According to r²SCAN+U+rVV10, Ca5Ni2O9 (space group P321) has an incompressibility of 119 GPa. According to PBEsol, YHfN2 (space group R-3m) has an incompressibility of 226 GPa.